Calculated properties

Within r2SCAN+rVV10, Ag2CdSiTe4 [I-4] is found to have an ε_s of 11.2.
Within r²SCAN, HfCa₂O₄ [Pbam] is found to have an ε_s of 17.2.
Within r²SCAN, schafarzikite-type MgSb₂O₄ is found to have an ε_s of 9.1.
TaWO5 [P-1] was studied in r2SCAN+U, with HSE06's ε∞, where its ε_s equals 34.6.
MoCa₃O₆ [R3̄] was studied in r2SCANh, where its ε_s equals 15.6.
Within r2SCANh, HfBa₂O₄ [I4/mmm] is found to have an ε_s of 27.7.
Bi2CdO4 [I41/amd] was studied in HSE06, where its ε_s equals 23.5.
Within HSE06, CaThNb2O8 [C2] is found to have an ε_s of 22.1.
SnTiO₄ [I4₁md] was studied in r²SCAN, where its ε_s equals 98.7.
Within B3LYP, AlCuSeS [I2₁2₁2₁] is found to have an ε_s of 8.1.
Within r2SCAN+rVV10, MgS (magnesium sulfide) [F4̄3m] is found to have an ε_s of 6.2. When MgS (rock salt, Fm-3m) is measured, the static permittivity is 11.
Within r²SCAN, HfSc₂O₅ [Pnma] is found to have an ε_s of 28.7.
Within r2SCAN+U, with HSE06's ε∞, Fe₈La₄Ca₃Ba₉O₃₀ [P1] is found to have an ε_s of 24.3.
pyrochlore terbium stannate was studied in r²SCAN, where its ε_s equals 18.2.
ordered Mg₀.₇₅Hg₀.₂₅Te [P4̄3m] was studied in r2SCAN+rVV10, where its ε_s equals 10.0.
Pt₂CuS₄ [P2/m] was studied in r²SCAN, where its ε_s equals 17.9.
SrCdB2O5 [C2/c] was studied in r2SCANh, where its ε_s equals 8.7.
Within r²SCAN, GaScO₃ [C2/m] is found to have an ε_s of 12.4.
Within r2SCANh, orthopyroxene zinc metasilicate is found to have an ε_s of 8.1.
Within r²SCAN, pyrochlore neodymium zirconate is found to have an ε_s of 33.4. As measured, Nd2Zr2O7 (Fd-3m) has a static permittivity of 23.4 (ceramic).
Th₂Cs₂S₅ [Cmce] was studied in r2SCAN+rVV10, where its ε_s equals 16.9.
Within r2SCAN, with HSE06's ε∞, RbO₃ (rubidium ozonide) [P2₁/c] is found to have an ε_s of 5.3.
Within r²SCAN, GeSi3O8 [P3221] is found to have an ε_s of 4.8.
Within r²SCAN, half-Heusler CoNbGe is found to have an ε_s of 31.9.